formula, symmetry, method, calculated Eg (direct) [eV]
Ba₂O(O₂), "C2/m, No. 12", r2SCAN, 2.39